Calculations on TlTiSnCl6 (C2/c) with r²SCAN+U+rVV10 yield a ⟨q_Bader⟩(Tl) of 0.80 e, a ⟨q_Bader⟩(Ti) of 1.92 e, a ⟨q_Bader⟩(Sn) of 1.35 e and a ⟨q_Bader⟩(Cl) of -0.68 e.